Simulation summary

At the DFT (r2SCAN) level, Fe$_{2}$KRbS$_{4}$ (space group C2) shows a T$_{C}$ of 296 K, a T$_{ord}$ (mean field) of 2020 K, a paramagnetic Curie temperature θ$_{p}$ of -2340 K and a spin-wave bandwidth of 240 meV.

According to DFT (r2SCAN), GaRu$_{2}$Mg$_{2}$ (space group P4/mbm) has a T$_{C}$ of 362 K, a T$_{ord}$ (mean field) of 675 K, a paramagnetic Curie temperature θ$_{p}$ of 675 K and a spin-wave bandwidth of 787 meV.